First-principles data

In₄S₃Se₃ (C2), Se-site As (site 2 of 2), sublattice concentration 1/9
functional: hybrid DFT (HSE06)
remark: doubtful: it includes the strain energy of another functional's geometry
substitution energy: 2.02 eV

D022 NbPd₃ (I4/mmm), Pd-site Cd (site 1 of 2), sublattice concentration 1/27
functional: PET-MAD-S 1.6 (machine-learned potential)
substitution energy: 0.80 eV

Ruddlesden-Popper Ba₂ZrO₄, Ba-site Ca, sublattice concentration 1/10
functional: r2SCAN+D3(BJ)-ATM
substitution energy: 0.55 eV

Ca₃SiO (Imma), Ca-site Na (11-fold site), sublattice concentration 1/18
functional: vdW-DF3-opt1
substitution energy: 1.26 eV

TiSn₃S₄Te₄ (Cm), Te-site I (site 1 of 3), sublattice concentration 1/8
functional: r2SCAN+rVV10+SOC
substitution energy: -0.84 eV

La₂AsSe (P4/mmm), Se-site S, sublattice concentration 1/8
functional: DFT (r2SCAN)
substitution energy: -0.30 eV

1:2 ordered perovskite barium calcium tantalate, Ta-site W, sublattice concentration 1/6
functional: hybrid DFT (HSE06)
substitution energy: 3.71 eV

chalcopyrite zinc silicon arsenide, Zn-site Mg, sublattice concentration 1/10
functional: DFT-PBEsol
substitution energy: -0.33 eV

Co₃Si (P6₃/mmc), Si-site Ru, sublattice concentration 1/6
functional: r2SCAN+SOC
substitution energy: 1.99 eV

InBi (P63mc), Te substituting for Bi, 1 in 18
functional: PET-OMAD-S (machine-learned potential)
substitution energy: -0.70 eV

Ta₂GeO₆ (Cc), O-site S (site 4 of 6), sublattice concentration 1/24
functional: DFT-PBEsol
substitution energy: 4.64 eV

ScNi₉Ge₂ (P4/mmm), Ge-site Sn, sublattice concentration 1/8
functional: r2SCAN+rVV10
substitution energy: 0.56 eV

W₄Ag (I4/m), Ag-site Pd, sublattice concentration 1/5
functional: DFT (r2SCAN)
substitution energy: -1.20 eV

MgCo₂P₂ (I4/mmm), Mg-site Sr, sublattice concentration 1/5
functional: hybrid DFT (HSE06)
remark: doubtful: it includes the strain energy of another functional's geometry
substitution energy: -2.30 eV

HfTi₅N₆ (P4/mmm), N-site C (site 3 of 4), sublattice concentration 1/24
functional: DFT (r2SCAN)
remark: doubtful
substitution energy: 1.50 eV

MoNi₂Si₃ (R3m), Mo-site Re, sublattice concentration 1/4
functional: PET-OMat-S (machine-learned potential)
substitution energy: 0.60 eV